{"formula": "tetragonal MnSn4Te5 (110) surface", "sg": "I4, tetragonal", "case": "outermost layer Te, subsurface Sn, from the bulk band edges", "xc": "HSE", "ionization energy [eV]": 4.25}